Compound	Space group	System	Functional	Remark	Result
Li2Sr2Ge5O13	No. 2	temperature: 300	Boltzmann equation in PET-MAD, on a structure that the potential relaxed and DFT didn't	-	average κ_L at 300 K (MLIP, BTE) 1.33 W/(m·K); lattice thermal conductivity along the most conductive direction at 300 K from the Boltzmann transport equation with a machine-learned potential 1.53 W/(m·K); LTC in the most thermally resistive direction at 300 K from the phonon Boltzmann equation with MLIP force constants 1.03 W/(m·K); κ_L,max/κ_L,min at 300 K (MLIP, BTE) 1.48; average lattice thermal conductivity without isotope scattering at 300 K from the Boltzmann transport equation with a machine-learned interatomic potential 1.33 W/(m·K); average phonon linewidth-to-frequency ratio at 300 K from the Boltzmann transport equation with a machine-learned interatomic potential 4.90 %
La9ErO15	No. 1	-	DFT-HSE06	4f levels left out	calculated E_g (with SOC) 5.30 eV
InTeS	No. 14	-	r2SCAN+rVV10	-	volumetric mass density 5.50 g/cm^3; energy relative to competing phases 58 meV per atom; cohesive energy (E_coh) 3.24 eV atom⁻¹
CuGeO3 (copper germanate)	No. 148	-	Boltzmann equation in r2SCAN+U	without scattering by spins	lattice thermal conductivity anisotropy κ_max/κ_min at 300 K (r2SCAN+U, BTE) 1.25; lattice thermal conductivity along the least conductive direction at 300 K (BTE, r2SCAN+U) 3.04 W/(m·K); κ_l,avg at T = 300 K from r²SCAN+U 3.30 W/(m·K)
Hf2ZrN	No. 20	spin-orbit: if heavy	derived from Eliashberg theory (on r2SCAN's linear response, with PBEsol's spin-orbit correction)	-	J_d (clean limit) 0.00 MA/cm²
AgAuZn2	Fm-3m	(111) surface	DFT-r2SCAN	-	surface formation energy 1.04 J/m^2
TiP-type HfAs	-	-	rev-vdW-DF2	-	net spin moment 0.00 Bohr magnetons per atom
Ba4In2Te2Se5	No. 127	-	r2SCAN's bands fitted to HSE06's (with spin-orbit coupling)	-	input bandgap (HSE06+SOC) 2.53 eV
MgTe2O5	No. 60	-	DFT-r2SCAN	-	K_0 65 GPa
NiV2O6	P-1	-	DFT-r2SCAN	-	modulus of rigidity 64 GPa; Young's modulus of elasticity 162 GPa
K3V3O8	No. 164	element: V	PBEsol+U+V	-	mean Hubbard parameter U from linear-response calculations 6.43 eV; mean linear-response V (metal–ligand) 1.58 eV; PBEsol+U+V d-orbital weight at the VBM 20 %
Li2SrBi2	No. 129	(110) surface plane	r2SCAN+rVV10	-	surface formation energy 0.69 J/m^2